Calculated properties

Task: estimate the LDA result for Au3Zn (Cmmm).
Answer: density of states within about 0.2 eV of the Fermi energy 0.289 states/eV per atom and mean Fermi speed 9.706 10⁵ m/s

Q: What does r2SCAN give for Ba2AlTe4 (P21/m)?
A: The Al–neighbour distance averaged over the 4 closest atoms is 2.621 angstrom.

Task: estimate the PBEsol result for ordered AlAs<sub>0.6</sub>Sb<sub>0.4</sub> (No. 160).
Answer: electron band mass 0.10 m0

Q: What does MACE-MPA-0 (machine-learned potential) give for CaAg<sub>2</sub>Sn<sub>3</sub> (No. 191)?
A: The bulk modulus K is 44 GPa.

Q: What does HSE06 give for TiSiC<sub>2</sub> (No. 31) (remark: doubtful: it includes the strain energy of another functional's geometry)?
A: The enthalpy of formation is -0.19 eV per atom.

Q: What does r2SCAN give for Ba4SiGeS4Se4 (Pm)?
A: The average volume per atom is 29.4 Å^3/atom.

Task: estimate the B3LYP result for BaSi<sub>6</sub>N<sub>8</sub>O (No. 44) (-2.4% equibiaxial strain in (001)).
Answer: computed minimum vertical band gap 6.305 eV

Task: estimate the r2SCAN result for ordered LiIn<sub>0.5</sub>Al<sub>0.5</sub>Se<sub>0.5</sub>S<sub>1.5</sub> (No. 1) (+0.8% equibiaxial strain in (001)).
Answer: computed bandgap 3.21 eV

Q: What does GAM give for CdGeAsSb (Cc)?
A: The lowest zone-centre optic mode frequency (negative when imaginary) is 42.57 cm⁻¹.

Task: estimate the HSE06+D3(BJ) result for O1-NiO<sub>2</sub> (No. 164) (ε_[1-100] = +0.75%, uniaxial).
Answer: computed bandgap 2.29 eV

Task: estimate the HSEsol result for Al<sub>2</sub>Ga<sub>3</sub>P<sub>3</sub>Se<sub>3</sub> (No. 6).
Answer: bulk modulus K 62 GPa

Q: What does r2SCAN give for Al3BN2P2 (P-4m2)?
A: The enthalpy of formation is -0.91 eV per atom.